Simulation summary

crystal & system & theory & bond length d(Cl-F) [Å] \\
\hline
gaseous chlorine monofluoride (ClF) & Cl atom (bonded to F), isolated molecule & r2SCAN+rVV10 & 1.63 \\